Simulation summary

1. Zr3GeO8 in I-42m, La replacing Zr (8-fold site), 1 in 12: DFT-PBEsol substitution energy 3.08 eV
2. NiFe2As in I4/mmm: r²SCAN+SOC density of states within about 0.2 eV of the Fermi level 0.363 states/eV per atom, largest spin moment on one atom 2.847 μB, largest orbital moment on one atom, in size 0.043 μB
3. La2Si2O7 in C2/m: SevenNet-l3i5+D3(BJ) (machine-learned potential) (remark: without LO-TO splitting) top optical phonon 1014 cm⁻¹
4. ordered Ge2.5Si4.5C in Pm, Sn replacing Si (site 4 of 9), 1 in 18: PET-OMAD-S (machine-learned potential) substitution energy 0.83 eV